{"formula": "MoSn3Ti12", "sg": "Pmmm", "xc": "r²SCAN", "D(E_F) with spin-orbit interaction [per eV per atom]": 0.72}